Compound, Symmetry, Method, Theoretical energy band gap [eV]
NaAlH4, I41/a, DFT-HSE06, 5.8